tetragonal Rb2HfBr2Cl4 (space group I4/mmm) / r2SCAN+rVV10 / mean electron effective mass: 1.70 m_e
MgV2Cl6 (space group C2/m) / r2SCAN+U+rVV10 / mean electron effective mass: 4.20 m_e